NiAgP in P-6m2 was studied in WC, where its density of electronic states g(E) within roughly 0.2 eV on either side of the Fermi level equals 0.653 states/eV per atom and its average band velocity magnitude at EF equals 4.116 10⁵ m/s.

CuNa2RbO2 in I4/mmm was studied in DFT (PBEsol), where its formation energy equals -1.11 eV/atom.

Within DFT (PBEsol), Sr2BeAs2 in Cmc21 (on the lattice of Sr2BeP2) is found to have a lowest zone-centre optic mode frequency (negative when imaginary) of 61.72 cm-1.

AgRh2Sc in P4/mmm was studied in HSE06 hybrid DFT, where its volume per atom equals 15.7 A^3/atom.

Pb4CdTe5 in R-3m was studied in DFT (PBEsol) (remark: without LO-TO splitting), where its highest-frequency Γ mode without LO–TO splitting equals 119 cm-1.

Within r²SCAN+D3(BJ), Ti2HfS4Se2 in P-3m1 is found to have a lowest zone-centre optic mode frequency (negative when imaginary) of 23.20 cm-1.

Within HISS+SOC, La2SeSCl2 in Pmn21 is found to have an average electron effective mass of 0.56 mₑ.

ordered MgSe0.5Te0.5 in I-42d (+0.75% biaxial strain parallel to (100)) was studied in PET-OMat-S (machine-learned potential), where its strain energy equals 0.467 meV per atom and its mean in-plane stress (negative in compression) equals 0.305 GPa.

Within PET-MAD-S 1.6 (machine-learned potential), NaYSTe in R3m is found to have a lowest zone-centre optic mode frequency (negative when imaginary) of 84.35 cm-1.

Ba2TlIO6 in R-3 was studied in DFT (PBEsol), where its εs equals 19.7.

Within MACE-MPA-0+D3(BJ) (machine-learned potential), Cs2P2SO5 in Imm2 is found to have a volume per atom of 23.1 A^3/atom.

TaCsOBrF3 in P1 was studied in rVV10, where its lowest zone-centre optic mode frequency (negative when imaginary) equals 57.13 cm-1.

SnNiNb in F-43m (at 4.5 GPa) was studied in OFR2, where its volume per atom equals 17.0 A^3/atom.

Ge3Sn3Se2Te4 in C2/m was studied in DFT (PBEsol), where its lowest zone-centre optic mode frequency (negative when imaginary) equals -47.20 cm-1.

Within HSE06 hybrid DFT, SnAuSr in P4/nmm is found to have a density of electronic states g(E) within roughly 0.2 eV on either side of the Fermi level of 0.500 states/eV per atom.

Within HSE06 hybrid DFT, Sn2Cu2Ca in C2/m (-1.5% strain along [001], no Poisson relaxation) is found to have a lowest zone-centre optic mode frequency (negative when imaginary) of 97.15 cm-1.